- SiMe4 adsorbed on hydroxylated monoclinic HfO2(001), with 7.6 bridging OH per nm², coverage 0.95 per nm², intact: r2SCAN+rVV10 min. nonbonded d(H···Hf), H in adsorbate, Hf in surface 2.98 Å
- formation of CH3* and H* from CH4* on the Al/Co-terminated CoAl(110) slab with AlCl preadsorbed at a surface density of 4.4 nm⁻², 0.91 nm² cell: RPBE//rev-vdW-DF2 reverse reaction barrier with respect to separately adsorbed products 0.80 eV, transition-state energy referenced to the vapour-phase reactant 1.04 eV, change in transition-state energy from the clean surface, with both energies relative to the gas 0.06 eV
- amorphous oxide of In and Ga in the atomic ratio 1:1, O atom (of a hydroxyl; neighbours Ga at 2.10 Å (which has 5 O), In at 2.19 Å (6 O), In at 2.28 Å (6 O); H at 0.975 Å; 0.98 Å from the defect) at interstitial H (charge +1; as a hydroxyl; nearest metals In at 2.5 Å, Ga at 2.7 Å, In at 2.7 Å, In at 2.8 Å and Ga at 2.9 Å): r2SCAN with half a core hole (remark: such values missed their lab check; a learned potential made the glass) O K-edge onset energy relative to that of the same atom in the defect-free cell 2.30 eV, shift of the intensity-weighted mean energy of the O K-edge absorption vs. the same atom with the defect absent 1.20 eV
- saddle point for the gas-phase AlH(CH3)2 + BBr3 → AlH(CH3)Br + BBr2CH3 ligand-exchange reaction, singlet path: ωB97X-D3(BJ) Al-C distance (breaking bond) 2.00 Å, MBO of the breaking Al–C bond 0.90, B-Br distance (breaking bond) 1.97 Å, MBO of the breaking B–Br bond 1.07, incipient Al–Br bond distance 2.61 Å, Al–Br Mayer bond order (forming bond) 0.37